Q: What does r²SCAN with spin–orbit coupling give for n-type carriers in SnIn2ZnO6 (#146)?
A: The Seebeck coefficient S at T = 300 K and doping concentration 1e+18 cm⁻³ is -293 uV/K, the Seebeck coefficient S at T = 300 K and doping concentration 1e+19 cm⁻³ is -120 uV/K and the Seebeck coefficient S at T = 300 K and doping concentration 1e+20 cm⁻³ is -31 uV/K.

Task: estimate the r²SCAN with spin–orbit coupling result for holes in Y3CuGeSe7 (P63).
Answer: Seebeck coefficient S at T = 300 K and doping concentration 1e+18 cm⁻³ 486 uV/K, Seebeck coefficient S at T = 300 K and doping concentration 1e+19 cm⁻³ 290 uV/K, Seebeck coefficient S at T = 300 K and doping concentration 1e+20 cm⁻³ 122 uV/K and Seebeck coefficient S at T = 300 K and doping concentration 1e+21 cm⁻³ 41 uV/K

Q: What does HSE06 with spin–orbit coupling give for holes in CaNbF7 (P21/m)?
A: The Seebeck coefficient S at T = 300 K and doping concentration 1e+18 cm⁻³ is 697 uV/K, the Seebeck coefficient S at T = 300 K and doping concentration 1e+19 cm⁻³ is 498 uV/K, the Seebeck coefficient S at T = 300 K and doping concentration 1e+20 cm⁻³ is 303 uV/K and the Seebeck coefficient S at T = 300 K and doping concentration 1e+21 cm⁻³ is 125 uV/K.

Task: estimate the r²SCAN with spin–orbit coupling result for free holes in ZnKB3O6 (#2).
Answer: Seebeck coefficient S at T = 300 K and doping concentration 1e+18 cm⁻³ 727 uV/K, Seebeck coefficient S at T = 300 K and doping concentration 1e+19 cm⁻³ 528 uV/K, Seebeck coefficient S at T = 300 K and doping concentration 1e+20 cm⁻³ 331 uV/K and Seebeck coefficient S at T = 300 K and doping concentration 1e+21 cm⁻³ 144 uV/K

Task: estimate the r²SCAN with spin–orbit coupling result for holes in Zr3O3N2 (Cm).
Answer: Seebeck coefficient S at T = 300 K and doping concentration 1e+18 cm⁻³ 709 uV/K, Seebeck coefficient S at T = 300 K and doping concentration 1e+19 cm⁻³ 511 uV/K, Seebeck coefficient S at T = 300 K and doping concentration 1e+20 cm⁻³ 314 uV/K and Seebeck coefficient S at T = 300 K and doping concentration 1e+21 cm⁻³ 121 uV/K

Task: estimate the r²SCAN with spin–orbit coupling result for holes in Cs3Bi2Br9 (P-3m1).
Answer: Seebeck coefficient S at T = 300 K and doping concentration 1e+18 cm⁻³ 603 uV/K, Seebeck coefficient S at T = 300 K and doping concentration 1e+19 cm⁻³ 404 uV/K, Seebeck coefficient S at T = 300 K and doping concentration 1e+20 cm⁻³ 207 uV/K and Seebeck coefficient S at T = 300 K and doping concentration 1e+21 cm⁻³ 40 uV/K

Task: estimate the HSE06 with spin–orbit coupling result for n-type carriers in CuAu-ordered GaAs0.5P0.5 (#115).
Answer: Seebeck coefficient S at T = 300 K and doping concentration 1e+18 cm⁻³ -378 uV/K, Seebeck coefficient S at T = 300 K and doping concentration 1e+19 cm⁻³ -198 uV/K, Seebeck coefficient S at T = 300 K and doping concentration 1e+20 cm⁻³ -110 uV/K and Seebeck coefficient S at T = 300 K and doping concentration 1e+21 cm⁻³ -47 uV/K

Task: estimate the r²SCAN with spin–orbit coupling result for holes in Cs3AuGe4 (Pmmn) (remark: The undoped crystal's own electrons and holes change the coefficient by 10 μV/K or more up to 10¹⁸ per cm³ at 900 K, and the second set's often at heavier doping and lower temperature too. Those values hang on the gap, and on giving electrons and holes the same relaxation time. r2SCAN usually makes a gap too narrow. HSE06 gives these bands a gap of 1.24 eV).
Answer: Seebeck coefficient S at T = 300 K and doping concentration 1e+18 cm⁻³ 610 uV/K, Seebeck coefficient S at T = 300 K and doping concentration 1e+19 cm⁻³ 412 uV/K, Seebeck coefficient S at T = 300 K and doping concentration 1e+20 cm⁻³ 218 uV/K and Seebeck coefficient S at T = 300 K and doping concentration 1e+21 cm⁻³ 65 uV/K

Q: What does HSE06 with spin–orbit coupling give for n-type carriers in W2Ba3O9 (#167)?
A: The Seebeck coefficient S at T = 300 K and doping concentration 1e+18 cm⁻³ is -725 uV/K, the Seebeck coefficient S at T = 300 K and doping concentration 1e+19 cm⁻³ is -527 uV/K, the Seebeck coefficient S at T = 300 K and doping concentration 1e+20 cm⁻³ is -328 uV/K and the Seebeck coefficient S at T = 300 K and doping concentration 1e+21 cm⁻³ is -126 uV/K.

Task: estimate the r²SCAN with spin–orbit coupling result for free holes in SnCuPr (#194) (remark: The undoped crystal's own electrons and holes change the coefficient by 10 μV/K or more up to 10²¹ per cm³ at 300 K, up to 10²¹ at 600 K and up to 10²¹ at 900 K, and the second set's often at heavier doping and lower temperature too. Those values, of which some even have their sign reversed, hang on the overlap, and on giving electrons and holes the same relaxation time. r2SCAN can close a real gap. In the DFT code and without spin-orbit coupling, HSE06 gives these bands no gap).
Answer: Seebeck coefficient S at T = 300 K and doping concentration 1e+18 cm⁻³ -6 uV/K, Seebeck coefficient S at T = 300 K and doping concentration 1e+19 cm⁻³ -6 uV/K, Seebeck coefficient S at T = 300 K and doping concentration 1e+20 cm⁻³ -6 uV/K and Seebeck coefficient S at T = 300 K and doping concentration 1e+21 cm⁻³ -6 uV/K

Task: estimate the HSE06 with spin–orbit coupling result for free holes in Ge3TeSe2 (#156).
Answer: Seebeck coefficient S at T = 300 K and doping concentration 1e+18 cm⁻³ 469 uV/K, Seebeck coefficient S at T = 300 K and doping concentration 1e+19 cm⁻³ 273 uV/K, Seebeck coefficient S at T = 300 K and doping concentration 1e+20 cm⁻³ 94 uV/K and Seebeck coefficient S at T = 300 K and doping concentration 1e+21 cm⁻³ 43 uV/K

Task: estimate the r²SCAN with spin–orbit coupling result for free holes in Ta2Sr4O9 (#176) (remark: The holes are so heavy that they may hop rather than move in bands, which the calculation assumes).
Answer: Seebeck coefficient S at T = 300 K and doping concentration 1e+18 cm⁻³ 759 uV/K, Seebeck coefficient S at T = 300 K and doping concentration 1e+19 cm⁻³ 561 uV/K, Seebeck coefficient S at T = 300 K and doping concentration 1e+20 cm⁻³ 362 uV/K and Seebeck coefficient S at T = 300 K and doping concentration 1e+21 cm⁻³ 164 uV/K

Task: estimate the HSE06 with spin–orbit coupling result for free holes in ZnSrCl4 (#88).
Answer: Seebeck coefficient S at T = 300 K and doping concentration 1e+18 cm⁻³ 683 uV/K, Seebeck coefficient S at T = 300 K and doping concentration 1e+19 cm⁻³ 486 uV/K, Seebeck coefficient S at T = 300 K and doping concentration 1e+20 cm⁻³ 295 uV/K and Seebeck coefficient S at T = 300 K and doping concentration 1e+21 cm⁻³ 130 uV/K

Q: What does HSE06 with spin–orbit coupling give for free holes in AlMgNa2F7 (#74) (remark: The holes are so heavy that they may hop rather than move in bands, which the calculation assumes)?
A: The Seebeck coefficient S at T = 300 K and doping concentration 1e+18 cm⁻³ is 778 uV/K, the Seebeck coefficient S at T = 300 K and doping concentration 1e+19 cm⁻³ is 580 uV/K, the Seebeck coefficient S at T = 300 K and doping concentration 1e+20 cm⁻³ is 382 uV/K and the Seebeck coefficient S at T = 300 K and doping concentration 1e+21 cm⁻³ is 188 uV/K.

Task: estimate the r²SCAN with spin–orbit coupling result for electrons in BeSiAsP (Cc).
Answer: Seebeck coefficient S at T = 300 K and doping concentration 1e+18 cm⁻³ -501 uV/K, Seebeck coefficient S at T = 300 K and doping concentration 1e+19 cm⁻³ -305 uV/K, Seebeck coefficient S at T = 300 K and doping concentration 1e+20 cm⁻³ -126 uV/K and Seebeck coefficient S at T = 300 K and doping concentration 1e+21 cm⁻³ -36 uV/K

Task: estimate the HSE06 with spin–orbit coupling result for holes in AgAlSnTe4 (I-4).
Answer: Seebeck coefficient S at T = 300 K and doping concentration 1e+18 cm⁻³ 332 uV/K, Seebeck coefficient S at T = 300 K and doping concentration 1e+19 cm⁻³ 162 uV/K, Seebeck coefficient S at T = 300 K and doping concentration 1e+20 cm⁻³ 83 uV/K and Seebeck coefficient S at T = 300 K and doping concentration 1e+21 cm⁻³ 46 uV/K

Q: What does HSE06 with spin–orbit coupling give for holes in Cd2Sn2As3P (C2)?
A: The Seebeck coefficient S at T = 300 K and doping concentration 1e+18 cm⁻³ is 384 uV/K, the Seebeck coefficient S at T = 300 K and doping concentration 1e+19 cm⁻³ is 216 uV/K, the Seebeck coefficient S at T = 300 K and doping concentration 1e+20 cm⁻³ is 101 uV/K and the Seebeck coefficient S at T = 300 K and doping concentration 1e+21 cm⁻³ is 40 uV/K.

Q: What does r²SCAN with spin–orbit coupling give for electrons in γ-SeO2 (Pmc21)?
A: The Seebeck coefficient S at T = 300 K and doping concentration 1e+18 cm⁻³ is -580 uV/K, the Seebeck coefficient S at T = 300 K and doping concentration 1e+19 cm⁻³ is -382 uV/K, the Seebeck coefficient S at T = 300 K and doping concentration 1e+20 cm⁻³ is -188 uV/K and the Seebeck coefficient S at T = 300 K and doping concentration 1e+21 cm⁻³ is -51 uV/K.

Task: estimate the HSE06 with spin–orbit coupling result for free holes in B2 AlIr.
Answer: Seebeck coefficient S at T = 300 K and doping concentration 1e+18 cm⁻³ -3 uV/K, Seebeck coefficient S at T = 300 K and doping concentration 1e+19 cm⁻³ -3 uV/K, Seebeck coefficient S at T = 300 K and doping concentration 1e+20 cm⁻³ -3 uV/K and Seebeck coefficient S at T = 300 K and doping concentration 1e+21 cm⁻³ -3 uV/K

Task: estimate the r²SCAN with spin–orbit coupling result for n-type carriers in Be4TeO7 (#216).
Answer: Seebeck coefficient S at T = 300 K and doping concentration 1e+18 cm⁻³ -356 uV/K, Seebeck coefficient S at T = 300 K and doping concentration 1e+19 cm⁻³ -170 uV/K and Seebeck coefficient S at T = 300 K and doping concentration 1e+20 cm⁻³ -49 uV/K

Q: What does HSE06 with spin–orbit coupling give for free holes in AlBiO3 (#54)?
A: The Seebeck coefficient S at T = 300 K and doping concentration 1e+18 cm⁻³ is 596 uV/K, the Seebeck coefficient S at T = 300 K and doping concentration 1e+19 cm⁻³ is 399 uV/K, the Seebeck coefficient S at T = 300 K and doping concentration 1e+20 cm⁻³ is 214 uV/K and the Seebeck coefficient S at T = 300 K and doping concentration 1e+21 cm⁻³ is 78 uV/K.

Task: estimate the r²SCAN with spin–orbit coupling result for holes in SrGe2O5 (P-1).
Answer: Seebeck coefficient S at T = 300 K and doping concentration 1e+18 cm⁻³ 722 uV/K, Seebeck coefficient S at T = 300 K and doping concentration 1e+19 cm⁻³ 524 uV/K, Seebeck coefficient S at T = 300 K and doping concentration 1e+20 cm⁻³ 327 uV/K and Seebeck coefficient S at T = 300 K and doping concentration 1e+21 cm⁻³ 137 uV/K

Task: estimate the r²SCAN with spin–orbit coupling result for free holes in AgThPO (#129) (remark: The undoped crystal's own electrons and holes change the coefficient by 10 μV/K or more up to 10¹⁸ per cm³ at 300 K, up to 10¹⁹ at 600 K and up to 10¹⁹ at 900 K, and the second set's often at heavier doping and lower temperature too. Those values hang on the gap, and on giving electrons and holes the same relaxation time. r2SCAN usually makes a gap too narrow. HSE06 gives these bands a gap of 0.30 eV).
Answer: Seebeck coefficient S at T = 300 K and doping concentration 1e+18 cm⁻³ 155 uV/K, Seebeck coefficient S at T = 300 K and doping concentration 1e+19 cm⁻³ 142 uV/K and Seebeck coefficient S at T = 300 K and doping concentration 1e+20 cm⁻³ 64 uV/K

Q: What does r²SCAN with spin–orbit coupling give for n-type carriers in ordered In0.875Al0.125Sb (#216) (remark: The undoped crystal's own electrons and holes change the coefficient by 10 μV/K or more up to 10¹⁸ per cm³ at 600 K and up to 10¹⁸ at 900 K, and the second set's often at heavier doping and lower temperature too. Those values hang on the gap, and on giving electrons and holes the same relaxation time. r2SCAN usually makes a gap too narrow. HSE06 gives these bands a gap of 0.38 eV)?
A: The Seebeck coefficient S at T = 300 K and doping concentration 1e+18 cm⁻³ is -71 uV/K and the Seebeck coefficient S at T = 300 K and doping concentration 1e+19 cm⁻³ is -32 uV/K.